Relaxed structures from a DFT study of a Si vacancy near the interface of Al2O3 on Si(001)

They can include metastable forms and reference structures, such as a clean host or a free molecule. Learned potentials proposed many of the starting structures, and made any amorphous part.

A periodic cell (Al108H8O186Si207, charge -1, net moment 1 μB), relaxed in HSE06:
509
Lattice="10.8885 10.8885 0 -10.8885 10.8885 0 0.0498 0.3116 31.9149" pbc="T T T"
O 1.418 4.229 0.101
O -6.886 7.132 0.141
O 4.023 7.088 0.141
O 1.422 15.172 0.11
Si -4.896 10.448 0.532
Si 5.991 10.446 0.513
Si -2.526 2.604 0.56
Si 0.218 5.301 0.552
Si 5.1 5.919 0.553
Si -5.817 5.967 0.576
Si -2.515 13.484 0.567
Si 0.214 16.226 0.575
Si -0.197 0.478 0.704
Si 2.537 3.185 0.75
Si 3.027 8.246 0.736
Si -3.176 8.791 0.71
Si 7.73 8.795 0.686
Si -0.183 11.364 0.705
Si -7.872 8.286 0.766
Si 2.548 14.17 0.804
Si 1.372 6.962 1.826
Si 6.833 12.267 1.838
Si -1.358 4.197 1.895
Si -4.136 7.018 1.91
Si 6.789 6.992 1.857
Si -1.39 9.731 1.909
Si 9.483 9.745 1.925
Si -4.011 12.241 1.864
Si -1.341 15.082 1.902
Si 1.366 17.896 1.877
Si 1.413 1.559 2.018
Si 4.109 4.33 2.007
Si -6.596 9.706 2.043
Si 4.294 9.683 2.01
Si 1.43 12.478 1.998
Si 4.065 15.362 2.11
Si -2.712 5.625 3.193
Si 0.035 8.331 3.188
Si -5.382 13.704 3.2
Si 5.492 13.785 3.177
Si -2.706 16.499 3.19
Si 0.024 19.251 3.236
Si -0.032 2.879 3.341
Si 2.699 5.654 3.321
Si -8.057 11.063 3.302
Si 2.84 11.064 3.253
Si 5.519 8.274 3.388
Si -2.666 11.06 3.379
Si 8.154 11.063 3.354
Si 0.018 13.799 3.351
Si -5.367 8.337 3.46
Si 2.708 16.732 3.485
Si -4.082 4.288 4.578
Si -1.325 6.971 4.573
Si -9.493 9.725 4.638
Si 1.422 9.686 4.562
Si 4.145 12.46 4.611
Si -4.036 15.103 4.561
Si -1.351 17.871 4.582
Si -1.407 1.556 4.683
Si 1.381 4.236 4.654
Si 4.093 6.954 4.684
Si 6.853 9.658 4.713
Si -6.683 12.358 4.69
Si -1.301 12.426 4.699
Si 1.385 15.201 4.682
Si -3.993 9.698 4.758
Si -6.824 7.237 4.938
Si -0.023 0.175 5.945
Si 2.765 2.839 5.962
Si -2.748 2.945 6
Si 5.475 5.547 5.958
Si 0.024 5.612 5.976
Si -5.418 5.662 6
Si -2.627 8.294 6.019
Si 2.744 8.34 5.99
Si 8.212 8.295 6.024
Si 0.085 11.032 5.974
Si 5.47 11.069 5.998
Si -2.683 13.794 5.995
Si 2.77 13.803 5.984
Si 0.018 16.556 6.003
Si -5.431 10.913 6.158
Si -8.181 8.727 6.374
Si -1.32 4.242 7.343
Si 4.123 4.192 7.319
Si 6.824 6.915 7.336
Si 1.402 6.96 7.343
Si -1.263 9.676 7.342
Si 4.105 9.694 7.347
Si 9.575 9.675 7.345
Si -9.488 12.33 7.297
Si -4.019 12.379 7.324
Si 1.422 12.409 7.336
Si 4.125 15.164 7.336
Si -4.024 6.973 7.378
Si 6.825 12.43 7.362
Si -1.324 15.158 7.35
Si 1.38 17.924 7.379
Si -8.158 10.646 8.318
Si -5.432 8.479 8.524
Si 0.046 2.827 8.667
Si -2.66 5.599 8.713
Si 2.78 5.569 8.67
Si 0.068 8.325 8.712
Si 5.471 8.303 8.686
Si -2.63 11.04 8.693
Si 2.756 11.042 8.715
Si 8.21 11.041 8.688
Si -5.427 13.695 8.662
Si 0.046 13.772 8.69
Si 5.463 13.801 8.703
Si -2.724 16.448 8.717
Si 2.78 16.535 8.691
Si -0.034 19.181 8.743
Si -6.795 12.141 9.788
Si 1.42 4.183 10.003
Si -6.691 7.032 9.973
Si -9.502 9.636 10.018
Si -3.991 9.622 9.992
Si 6.855 9.663 10.034
Si 4.12 12.412 10.038
Si -4.08 15.06 10.047
Si 1.418 15.143 10.023
Si -1.321 1.499 10.071
Si -4.034 4.245 10.057
Si 4.132 6.921 10.056
Si -1.292 6.965 10.05
Si 1.406 9.675 10.091
Si -1.295 12.397 10.078
Si -1.387 17.833 10.069
Si -8.117 13.577 11.234
Si -5.361 11.013 11.286
Si -2.711 2.858 11.422
Si 0.073 5.579 11.35
Si -5.356 5.651 11.394
Si -8.119 8.284 11.367
Si -2.65 8.309 11.424
Si 2.768 8.281 11.412
Si 8.181 8.306 11.445
Si -10.848 11.005 11.425
Si 5.518 11.066 11.359
Si -2.713 13.73 11.421
Si 2.747 13.751 11.386
Si -5.365 16.461 11.423
Si 0.036 16.496 11.362
Si 0.043 11.028 11.472
Si -6.699 9.668 12.629
Si -6.741 14.964 12.598
Si -1.337 4.279 12.686
Si 4.188 9.675 12.662
Si 4.178 15.089 12.663
Si -1.353 15.165 12.689
Si 1.392 17.821 12.749
Si 1.394 6.907 12.764
Si -3.974 6.96 12.828
Si -1.349 9.669 12.838
Si 9.529 9.666 12.819
Si -4.074 12.342 12.781
Si -9.471 12.374 12.759
Si 1.414 12.407 12.806
Si 6.836 12.371 12.819
Si -4.006 17.824 12.846
Si 2.831 5.448 13.945
Si -0.033 2.916 14.02
Si -8.018 10.97 14.027
Si -0.051 13.822 14.047
Si 2.826 16.406 13.988
Si -5.36 8.411 14.076
Si 5.517 8.399 14.096
Si 2.868 10.984 14.051
Si -5.437 13.725 14.127
Si 5.457 13.763 14.143
Si -0.003 19.153 14.14
Si -2.601 5.563 14.203
Si 0.006 8.258 14.151
Si -2.743 11.022 14.241
Si 8.158 11.025 14.249
Si -2.609 16.444 14.211
Si 4.15 6.909 15.219
Si -6.726 6.958 15.245
Si 1.445 4.165 15.335
Si 1.461 9.649 15.348
Si -9.434 9.653 15.335
Si 1.444 15.073 15.34
Si -1.378 1.639 15.493
Si -6.784 12.346 15.529
Si 4.11 12.369 15.534
Si -1.394 12.526 15.498
Si -4.055 15.061 15.499
Si 6.85 15.08 15.51
Si -1.283 6.93 15.665
Si -4.118 9.673 15.688
Si 6.772 9.674 15.691
Si -1.284 17.82 15.662
Si -10.411 11.473 16.38
Si 0.473 11.475 16.378
Si -8.725 13.156 16.544
Si 2.158 13.166 16.541
Si -5.179 5.895 16.627
Si 5.704 5.881 16.621
Si 2.683 8.09 16.586
Si 2.683 19.009 16.6
Si 0.521 5.781 16.737
Si 0.526 16.684 16.744
Si -2.908 8.098 17.009
Si -2.934 13.601 17.021
Si 7.971 13.61 17.022
Si -2.911 18.981 17.007
O 1.571 6.992 17.138
Si -5.288 11.309 17.072
Si 5.608 11.324 17.066
O 1.577 17.896 17.14
O -4.031 6.908 17.275
O -4.038 17.791 17.257
O -3.918 12.258 17.495
O 6.983 12.265 17.49
H 4.933 5.331 17.752
O -7.302 8.703 17.792
O 3.604 8.661 17.77
H -10.72 11.183 17.811
H 0.167 11.198 17.812
H 4.935 16.223 17.75
O 2.184 2.347 18.209
O 0.442 5.026 18.193
O 2.172 13.24 18.206
O 0.442 15.927 18.198
O 8.517 8.74 18.381
O -2.368 8.753 18.379
O -2.596 3.336 18.458
O -2.615 14.227 18.452
O -5.687 11.259 18.712
O 5.204 11.273 18.703
Al 1.071 3.618 19.233
Al 1.068 14.508 19.235
O -9.395 10.028 19.292
O 1.503 10.027 19.285
Al -9.271 11.737 19.269
Al 1.612 11.738 19.267
Al -7.16 8.262 19.449
Al 3.728 8.258 19.438
Al -3.86 11.772 19.39
Al 7.035 11.778 19.385
O 2.505 4.66 19.598
O -5.461 7.603 19.619
O 5.426 7.599 19.625
O -2.103 11.491 19.598
O 8.791 11.489 19.595
O 2.503 15.549 19.598
O 0.352 2.045 19.675
Al 1.161 6.038 19.738
O 0.348 12.934 19.68
Al 1.161 16.928 19.74
O -5.474 15.581 19.83
O 5.412 15.587 19.826
O -2.966 5.603 19.859
Al -2.239 9.627 19.919
Al 8.648 9.626 19.916
O -2.97 16.492 19.856
Al -4.627 6.146 20.047
O 2.245 7.468 19.992
O 2.245 18.357 19.997
Al -3.241 3.766 20.13
O -0.196 7.196 20.089
Al -3.254 14.654 20.127
Al -4.63 17.032 20.055
O -0.198 18.084 20.09
Al 0.86 8.774 20.35
O -3.976 10.16 20.301
O 6.911 10.164 20.288
O -4.306 13.176 20.305
O 6.59 13.181 20.302
Al -6.436 11.101 20.397
Al 4.449 11.109 20.384
Al 0.857 19.661 20.353
O -7.982 11.943 20.489
O 2.904 11.951 20.483
Al -1.047 1.591 20.618
Al 3.906 4.418 20.582
O 0.284 4.667 20.566
Al -1.054 12.482 20.622
Al 3.906 15.312 20.579
O 0.284 15.555 20.568
Al -1.764 6.624 20.7
O -6.6 9.407 20.681
O 4.286 9.415 20.66
Al -1.771 17.516 20.692
O -0.718 9.618 20.802
O -0.723 20.5 20.805
Al 6.019 8.733 20.949
Al -4.864 8.721 20.959
O -2.807 8.099 21.078
O -1.822 14.012 21.144
O -2.814 18.99 21.077
O -1.813 3.12 21.15
O -6.749 13.913 21.636
O 4.145 13.918 21.63
O -4.765 6.596 21.796
O 6.124 6.585 21.803
O -5.651 11.613 21.912
O 5.233 11.618 21.902
O -0.265 0.916 22.031
O 3.417 5.486 22.013
O -0.274 11.81 22.039
Al 2.83 12.781 22.049
O 3.417 16.378 22.012
Al -0.442 4.426 22.136
O 1.377 9.194 22.11
Al -8.07 12.779 22.051
Al -5.027 13.379 22.058
Al 5.862 13.383 22.053
O -3.952 14.932 22.054
O 6.941 14.934 22.052
Al -0.449 15.332 22.135
O 1.377 20.081 22.114
O -1.794 5.682 22.227
O -1.799 16.579 22.222
O 1.539 3.102 22.38
O 1.547 13.991 22.381
Al -0.242 10.026 22.514
Al -0.242 20.913 22.512
O -4.666 9.133 22.728
O 6.207 9.136 22.719
Al 4.665 6.457 22.758
Al 4.667 17.346 22.756
Al -2.678 8.436 22.883
Al 8.208 8.435 22.879
Al -4.214 10.925 22.904
Al 6.661 10.927 22.903
O -3.514 12.551 22.902
O 7.367 12.551 22.902
Al -2.556 3.112 22.96
Al 2.182 4.63 22.978
Al -2.555 14.004 22.955
Al 2.181 15.524 22.978
Al -3.656 5.566 23.096
O 0.727 5.59 23.054
Al -3.661 16.456 23.096
O 0.728 16.488 23.051
O -0.89 8.291 23.175
O -0.891 19.187 23.182
O -6.896 7.959 23.258
O 3.985 7.958 23.254
O -2.533 10.207 23.252
O 8.338 10.205 23.251
O -8.708 11.76 23.323
O 2.184 11.764 23.318
O -0.811 3.152 23.427
Al -8.454 8.76 23.408
Al 2.426 8.755 23.407
O -0.808 14.056 23.417
Al 0.435 1.79 23.502
Al 0.446 12.702 23.486
Al 0.021 6.979 23.941
Al 0.025 17.876 23.945
O -3.228 7.143 23.957
O -5.581 13.614 23.973
O 5.297 13.613 23.972
O 5.495 16.447 23.991
O -5.396 16.451 23.997
O -3.231 18.035 23.956
O -0.129 10.805 24.241
O -0.15 21.711 24.235
O -2.916 4.345 24.303
Al -5.9 9.171 24.275
Al 4.979 9.17 24.272
O -2.912 15.237 24.302
O 2.997 4.133 24.44
O 2.996 15.025 24.439
O -5.152 10.821 24.49
O 5.718 10.823 24.485
O 1.469 7.827 24.572
O 1.475 18.724 24.574
O -7.68 9.746 24.721
O 3.193 9.739 24.726
Al -6.128 15.084 24.709
Al 4.758 15.085 24.71
Al -1.744 10.471 24.836
Al 9.129 10.475 24.831
Al -8.725 11.328 25.083
Al 2.137 11.327 25.077
Al -5.789 12.308 25.094
Al 5.076 12.307 25.093
O 1.064 2.047 25.285
O 1.051 12.947 25.273
O -0.618 6.146 25.356
O -0.613 17.035 25.357
Al -2.007 5.062 25.592
Al -3.482 7.678 25.647
Al 7.407 7.679 25.645
O -5.172 8.289 25.647
O 5.717 8.291 25.641
Al -2.001 15.95 25.591
O -2.323 9.036 25.695
O 8.564 9.039 25.695
O -7.422 12.454 25.683
O 3.444 12.454 25.686
Al 2.343 3.14 25.852
Al 2.333 14.035 25.852
Al 2.013 8.443 26.19
O -2.344 11.474 26.189
O 8.534 11.478 26.182
Al 2.016 19.328 26.197
O -3.154 6.098 26.444
O -9.433 10.225 26.442
O 1.446 10.227 26.447
O -3.147 16.989 26.443
O -6.376 15.227 26.485
O 4.51 15.231 26.488
O 1.864 4.888 26.596
O -4.997 12.897 26.575
O 5.873 12.896 26.573
O 1.865 15.787 26.584
O -1.009 4.221 26.809
O 3.482 7.434 26.755
O -1.004 15.114 26.816
O 3.484 18.325 26.765
Al 0.289 5.748 26.918
Al 0.294 16.634 26.921
Al 3.419 5.701 27.063
Al 3.414 16.59 27.07
O 0.811 7.523 27.176
Al -3.517 12.258 27.2
Al 7.356 12.256 27.188
O 0.811 18.41 27.178
Al -5.681 8.117 27.429
Al 5.204 8.114 27.418
Al -2.652 9.762 27.351
Al 8.236 9.761 27.351
O -3.629 8.291 27.664
O 7.261 8.289 27.665
O -8.116 13.765 27.721
Al -6.138 13.755 27.692
O 2.759 13.774 27.731
Al 4.746 13.764 27.697
Al -10.459 10.865 27.757
Al 0.428 10.866 27.765
O -0.943 9.735 27.94
O -0.941 20.621 27.936
Al -1.207 2.983 27.998
Al -1.195 13.883 28.016
Al -3.26 6.594 28.17
O -3.818 10.888 28.237
O 7.066 10.887 28.229
O -2.904 13.54 28.188
O 7.969 13.542 28.171
Al -3.254 17.481 28.168
O -0.262 1.526 28.334
O 5.672 6.546 28.265
O -5.216 6.552 28.285
O -0.246 12.424 28.348
O -6.176 9.433 28.391
O 4.706 9.431 28.375
O -1.442 6.898 28.532
Al -0.24 8.145 28.469
O -1.437 17.79 28.54
Al -0.235 19.036 28.471
O 0.518 5.237 28.679
O 0.528 16.127 28.687
Al 1.917 4.205 28.806
O 3.339 5.275 28.836
O -6.437 12.25 28.798
O 4.45 12.253 28.795
Al 1.924 15.094 28.843
O 3.34 16.168 28.845
O -9.077 10.963 28.951
O 1.816 10.96 28.95
Al -8.166 12.446 28.963
Al 2.722 12.446 28.964
O -5.26 14.675 28.96
O 5.621 14.683 28.971
Al 5.467 10.753 29.136
Al -5.415 10.755 29.151
O -2.914 5.235 29.295
O -2.904 16.122 29.294
Al 5.018 5.406 29.425
Al 5.016 16.303 29.449
Al -3.58 14.537 29.544
Al 7.308 14.534 29.534
Al -1.062 5.421 29.624
Al -1.053 16.32 29.64
O -0.982 3.522 29.68
O -0.96 14.419 29.697
O 1.654 2.726 29.863
O 0.559 8.632 29.861
O 1.68 13.612 29.9
O 0.574 19.519 29.859
Al -0.02 2.1 30.186
Al -0.004 12.991 30.201
Al -9.488 9.974 30.4
Al 1.407 9.965 30.394
O -5.178 10.916 30.869
O 5.704 10.904 30.852
O -5.371 16.458 31.045
O -10.49 11.358 31.051
O 0.425 11.357 31.058
O 5.481 16.468 31.082
O -0.582 6.015 31.172
H -2.723 8.687 31.248
H 8.21 8.734 31.22
O -3.333 14.068 31.166
O 7.546 14.064 31.155
O -0.581 16.933 31.188
O 2.612 9.598 31.514
O -8.304 9.641 31.552
H -7.524 13.739 31.572
H 3.456 13.908 31.644
O -1.096 2.023 31.904
O -1.088 12.902 31.901
